DFT results

Cs2RbK(O2)2 (space group C2), gap: HSE06, wavelength: 589, thickness: 500 by an independent-particle absorption spectrum (r²SCAN, shifted to HSE06's gap) -> computed height of the onset of absorption above the band gap 0.19 eV, spread of the onset of absorption between polarisations 0.23 eV, absorption coefficient at 589 nm 0.00 per μm, limiting solar efficiency of a film 500 nm thick 0.6 %, refractive index at 589 nm 1.71, birefringence at 589 nm 0.109
NbSCl (space group R3m, #160), gap: HSE06, wavelength: 589, thickness: 500 by an independent-particle absorption spectrum (r²SCAN, shifted to HSE06's gap) -> computed height of the onset of absorption above the band gap 0.02 eV, refractive index at 589 nm 1.87, birefringence at 589 nm 0.907
orthorhombic LiGaSe$_{2}$, gap: HSE06, wavelength: 589, thickness: 500 by an independent-particle absorption spectrum (r²SCAN+rVV10, shifted to HSE06's gap) -> computed height of the onset of absorption above the band gap 0.08 eV, spread of the onset of absorption between polarisations 0.20 eV, absorption coefficient at 589 nm 0.00 per μm, limiting solar efficiency of a film 500 nm thick 2.1 %, refractive index at 589 nm 2.45, birefringence at 589 nm 0.028
KReO4 (space group I41/a), gap: HSE06, wavelength: 589, thickness: 500 by an independent-particle absorption spectrum (r²SCAN, shifted to HSE06's gap) -> computed height of the onset of absorption above the band gap 0.16 eV, spread of the onset of absorption between polarisations 0.03 eV, absorption coefficient at 589 nm 0.00 per μm, limiting solar efficiency of a film 500 nm thick 0.0 %, refractive index at 589 nm 1.87, birefringence at 589 nm 0.004 [experiment: refractive index = 1.643 (tetragonal, at 589 nm)]
NaInAl2S4 (space group P4/mcc), gap: HSE06, wavelength: 589, thickness: 500 by an independent-particle absorption spectrum (r²SCAN, shifted to HSE06's gap) -> computed height of the onset of absorption above the band gap 0.00 eV, birefringence at 589 nm 1.073
TlLuF$_{6}$ (space group P$\bar{6}$, #174), gap: HSE06, wavelength: 589, thickness: 500 by an independent-particle absorption spectrum (r²SCAN+rVV10, shifted to HSE06's gap) -> computed height of the onset of absorption above the band gap 0.39 eV, spread of the onset of absorption between polarisations 0.15 eV, absorption coefficient at 589 nm 0.00 per μm, limiting solar efficiency of a film 500 nm thick 0.0 %, refractive index at 589 nm 1.66, birefringence at 589 nm 0.027
P4S5 (space group P21/m), gap: HSE06, wavelength: 589, thickness: 500 by an independent-particle absorption spectrum (r²SCAN+D4, shifted to HSE06's gap) -> computed height of the onset of absorption above the band gap 0.02 eV, spread of the onset of absorption between polarisations 0.04 eV, absorption coefficient at 589 nm 0.00 per μm, limiting solar efficiency of a film 500 nm thick 2.7 %, refractive index at 589 nm 2.60, birefringence at 589 nm 0.264
KAsO$_{3}$ (space group Pbcn, #60), gap: G0W0, wavelength: 589, thickness: 500 by an independent-particle absorption spectrum (r²SCAN, shifted to G0W0's gap) -> computed height of the onset of absorption above the band gap 0.02 eV